Calculated properties

Cs2Be2O3 (I213) was studied in DFT-HSE06, where its theoretical band gap equals 4.46 eV.
Cs4Ag2Te3 (I-4, #82) was studied in DFT-HSE06, where its theoretical band gap equals 2.14 eV.
Within DFT-HSE06, AgAlSi2P4 (I-42m, #121) is found to have a theoretical band gap of 1.37 eV.
Ra7SrO8 (P4/mmm, #123) was studied in r²SCAN+rVV10, where its theoretical band gap equals 2.16 eV.
As measured, CsH (Fm-3m) has a band gap of 4.4 eV (at zero pressure). Within DFT-HSE06, CsH (caesium hydride) (Cmme, #67) is found to have a theoretical band gap of 3.17 eV.
Within r²SCAN+rVV10, Hg2As2O3 (I213) is found to have a theoretical band gap of 0.00 eV.
Within DFT-r2SCAN, K2P4O11 (P1) is found to have a theoretical band gap of 5.29 eV.
Within DFT-HSE06, NeBe3AlF9 (R32, #155) is found to have a theoretical band gap of 10.43 eV.
HgTa2S4 (R-3m, #166) was studied in r²SCAN+rVV10, where its theoretical band gap equals 0.00 eV.
Hf2ZrO6 (P-3m1, #164) was studied in DFT-HSE06, where its theoretical band gap equals 5.18 eV.
CrSeCl (P213) was studied in DFT-PBE, where its theoretical band gap equals 0.00 eV.
W2Fe3Co (P63/mmc) was studied in DFT-PBEsol, where its theoretical band gap equals 0.00 eV.
ThSnI6 (P-31c, #163) was studied in DFT-HSE06, where its theoretical band gap equals 2.34 eV.
Within DFT-r2SCAN, FeCoRuGe (P21/m, #11) is found to have a theoretical band gap of 0.00 eV.
Within DFT-r2SCAN, Na2LiAgF6 (Fm-3m, #225) is found to have a theoretical band gap of 1.15 eV.
DyBO3 (dysprosium orthoborate) (P212121, #19) was studied in DFT-PBE (remark: 4f levels left out), where its theoretical band gap equals 5.25 eV.
Within GW (G0W0@r²SCAN), TlF2 (P21/c, #14) (start: r²SCAN) is found to have a theoretical band gap of 4.24 eV.
RhPSe (Pca21) was studied in GW (G0W0@r²SCAN), where its theoretical band gap equals 1.78 eV.
Lu10O11(SeO3)4 (P1, #1) was studied in DFT-HSE06, where its theoretical band gap equals 5.02 eV.
Within DFT-r2SCAN, HfWN (P4/nmm, #129) is found to have a theoretical band gap of 0.00 eV.
Fe2(OH)3Cl (R-3) was studied in DFT-r2SCAN, where its theoretical band gap equals 0.85 eV.
Tl2HgSe4 (I-42d, #122) was studied in DFT-HSE06, where its theoretical band gap equals 1.36 eV.
AuI (aurous iodide) (P42/ncm, #138) was studied in DFT-HSE06, where its theoretical band gap equals 2.57 eV.
Within DFT-HSE06, PmAu2Bi (Fm-3m) (remark: 4f levels left out) is found to have a theoretical band gap of 0.00 eV.
Within GW (G0W0@r²SCAN), double perovskite Sr2LuNbO6 is found to have a theoretical band gap of 5.31 eV.
Within DFT-HSE06, Nb3TeI4Br3 (P3m1) is found to have a theoretical band gap of 1.46 eV.
Within DFT-HSE06, cubic NaClO4 (F-43m) is found to have a theoretical band gap of 6.33 eV.
Within DFT-PBE, RhPd6Pt (Fm-3m, #225) is found to have a theoretical band gap of 0.00 eV.
CsGeBr2Cl (Cm) was studied in DFT-HSE06, where its theoretical band gap equals 1.77 eV.
Cu2CrSnS4 (I-42m) was studied in DFT-HSE06, where its theoretical band gap equals 0.65 eV.
Within DFT-r2SCAN, WPN3 (P31m) is found to have a theoretical band gap of 0.00 eV.
Within r²SCAN+rVV10, Ta12Re4PdSe2 (I4/mmm, #139) (without spin polarization) is found to have a theoretical band gap of 0.00 eV.